Calculations on Ca3WO6 (P21/c) (compare: structure) with PBEsol against the same structure yield an energy in PBEsol above the lower structure in its try's report of 14 meV per atom.

With PBE, we obtain for CsUTeSe (R-3m) a net magnetic moment of 0.75 μB/atom.

Calculations on OsO2 (C2/m) with r²SCAN yield a largest atomic moment of 0.80 μB, a magnetisation of 0.00 T, a size of the spin polarisation at Fermi level of 0.0 % and a lead of parallel spins over the best other order of -124 meV per magnetic atom.

Calculations on BeBrF (Pnma) with r2SCAN+rVV10 yield a net magnetic moment of 0.00 μB/atom.